First-principles data

| crystal | system | functional | remark | ΔE relative to AbBcA BcAaB stacking [meV per unit cell] |
|---|---|---|---|---|
| a bilayer of α-In2Se3-type Al2Te3 (fourfold side up) on α-In2Se3-type Al2Te3 (fourfold side down) in AbBcA CaBbC stacking | sites lettered from the bottom, anions in capitals | HSE06-D3(BJ) on r²SCAN+rVV10 geometries | not checked against measurements; sensitive to the layer spacing, which this method didn't relax | 16.47 |